First-principles data

SnSi7 (space group R3) (on the lattice of GeSi7) was studied in GFN1-xTB (tight binding), where its density of states within about 0.2 eV of the Fermi energy equals 0.144 states/eV per atom.

Pb$_{2}$GeSn (space group P3m1, No. 156) (at 1 GPa) was studied in DFT (LDA), where its density of states within about 0.2 eV of the Fermi energy equals 0.361 states/eV per atom.

Ni$_{2}$RuGe (space group Fm$\bar{3}$m, No. 225) (on the lattice of RuNi2Cd) was studied in vdW-DF, where its density of states within about 0.2 eV of the Fermi energy equals 1.446 states/eV per atom, its average Fermi velocity equals 2.191 10⁵ m/s, its spin polarization near E$_{F}$ equals -42.14 % and its highest spin magnetic moment among all atomic sites equals 1.162 μ_B.

Within LDA (VWN), TiTaSe$_{4}$ (space group P$\bar{6}$m2, No. 187) is found to have a density of states within about 0.2 eV of the Fermi energy of 0.662 states/eV per atom.

A sheet of PdTa2S5Se (+2% uniaxial strain along a shortest lattice vector) was studied in PW91, where its density of states within about 0.2 eV of the Fermi energy equals 0.161 states/eV per atom.

Within DFT-PBE, Pd$_{2}$BaAs$_{2}$ (space group I4/mmm, No. 139) (started as C2/m) (remark: doubtful) is found to have a density of states within about 0.2 eV of the Fermi energy of 0.461 states/eV per atom.

SnCaS$_{3}$ (space group P4mm, No. 99) (on the lattice of CaTiS3) was studied in DFT-PBEsol, where its density of states within about 0.2 eV of the Fermi energy equals 0.130 states/eV per atom.

Within DFT-PBE, CuAgAl (space group Pmmm) is found to have a density of states within about 0.2 eV of the Fermi energy of 0.351 states/eV per atom and an average Fermi velocity of 9.135 10⁵ m/s.

Within r2SCAN+SOC, Ta (space group Fm-3m) is found to have a density of states within about 0.2 eV of the Fermi energy of 1.168 states/eV per atom and an average Fermi velocity of 5.628 10⁵ m/s.

IrWO$_{4}$ (space group Cmmm, No. 65) (-0.8% uniaxial strain along [010]) was studied in optB88-vdW, where its density of states within about 0.2 eV of the Fermi energy equals 0.300 states/eV per atom, its elastic strain energy equals 0.973 meV per atom and its σ (uniaxial, tension positive) equals -3.013 GPa.

KHgH2S2 (space group P-4m2) (at 8 GPa) was studied in PBE+D3(BJ), where its density of states within about 0.2 eV of the Fermi energy equals 0.244 states/eV per atom.

Within DFT-PBEsol, NiPt$_{2}$Co (space group P3m1, No. 156) (-3% biaxial strain in the (0001) plane) is found to have a density of states within about 0.2 eV of the Fermi energy of 1.163 states/eV per atom, an average Fermi velocity of 3.350 10⁵ m/s, a spin polarization near E$_{F}$ of -66.55 %, a highest spin magnetic moment among all atomic sites of 1.893 μ_B, an elastic strain energy of 41.61 meV per atom and a ⟨σ$_{∥}$⟩ (tension positive) of -18.56 GPa.

A 2D sheet of TiMoS$_{2}$Te$_{2}$ was studied in r2SCAN+rVV10, where its density of states within about 0.2 eV of the Fermi energy equals 0.789 states/eV per atom.

TlLa$_{3}$ (space group Pm$\bar{3}$m, No. 221) (-1.2% biaxial strain in the (001) plane) was studied in DFT-PBEsol, where its density of states within about 0.2 eV of the Fermi energy equals 1.305 states/eV per atom, its average Fermi velocity equals 2.932 10⁵ m/s, its elastic strain energy equals 1.411 meV per atom and its ⟨σ$_{∥}$⟩ (tension positive) equals -0.720 GPa.

C15 YIr2 (space group Fd-3m) (-1% biaxial strain in the (001) plane) was studied in vdW-DF, where its density of states within about 0.2 eV of the Fermi energy equals 0.557 states/eV per atom.

Co$_{2}$Fe (space group R3m, No. 160) (+3% biaxial strain in the (10-10) plane) was studied in vdW-DF2, where its density of states within about 0.2 eV of the Fermi energy equals 1.014 states/eV per atom, its spin polarization near E$_{F}$ equals -55.80 % and its highest spin magnetic moment among all atomic sites equals 2.750 μ_B.